Computed values

Calculations on chlorine incorporated in place of oxygen in an amorphous In-Zn-O network (In-to-Zn ratio of 1 to 2) (at an O site originally bonded to Zn at 1.88 Å, In at 2.03 Å, In at 2.05 Å) with HSE06 (remark: a learned potential made the glass; not checked against measurements; one site in one model; includes a lasting rearrangement of the glass) yield a Fermi level, counted upwards from the conduction band minimum, at which the ion takes two electrons and parts into a neutral O vacancy and a distant ion (charge +1) of 0.36 eV. With HISS, we obtain for a substitutional chlorine impurity (Cl_O) in amorphous InGaZnO$_{4}$ (at an O site originally bonded to Ga at 1.90 Å, Zn at 2.13 Å, In at 2.18 Å, In at 2.25 Å) (remark: a learned potential made the glass; not checked against measurements; one site in one model; includes a lasting rearrangement of the glass) a Fermi level, counted upwards from the conduction band minimum, at which the ion takes two electrons and parts into a neutral O vacancy and a distant ion (charge +1) of 0.54 eV. Calculations on Cl on O's site in amorphous In-Ga-Zn oxide (In:Ga:Zn = 1:4:1) (at an O site originally bonded to Ga at 1.83 Å, Ga at 1.92 Å, Ga at 2.15 Å) with HSE06 (remark: a learned potential made the glass; not checked against measurements; one site in one model) yield a Fermi level, counted upwards from the conduction band minimum, at which the ion takes two electrons and parts into a neutral O vacancy and a distant ion (charge +1) of 0.44 eV. With DD-PBE0, we obtain for Cl_O in amorphous In-Ga-Zn-O (In:Ga:Zn = 1:2:1) (at an O site originally bonded to Ga at 1.85 Å, Zn at 1.94 Å, In at 2.27 Å) (remark: a learned potential made the glass; not checked against measurements; one site in one model) a Fermi level, counted upwards from the conduction band minimum, at which the ion takes two electrons and parts into a neutral O vacancy and a distant ion (charge +1) of -0.17 eV.